We ran rSCAN on WMoSe6 [P4mm] (remark: doubtful: it includes the strain energy of another functional's geometry) and found that its E_form is 0.09 eV atom⁻¹. We ran r2SCAN meta-GGA on trigonal InScAlN3 [P3m1] and found that its E_form is -1.10 eV atom⁻¹. We ran SevenNet-l3i5 (machine-learned potential) on Te3O4 [Pmmm] (remark: doubtful: it includes the strain energy of another functional's geometry) and found that its E_form is -0.50 eV atom⁻¹. We ran DFT (PBE) on wurtzite HgSe [P63mc] and found that its E_form is -0.21 eV atom⁻¹. Experimentally, HgSe (α, F-43m) has a formation enthalpy of -0.295 eV/atom (298.15 K, third-law evaluation, uncertainty 20, torsion-effusion vapour pressure).